Task: estimate the r2SCAN with HSE06 band edges result for an YGa6 contact on InGaP2(110) (remark: this method failed its lab check).
Answer: Schottky barrier height for electrons 0.59 eV and Schottky barrier height for holes 1.15 eV

Q: What does r2SCAN with HSE06 band edges give for a ScZn contact on GaN(10-10) (remark: this method failed its lab check)?
A: The Schottky barrier height for electrons is 0.73 eV and the Schottky barrier height for holes is 2.43 eV.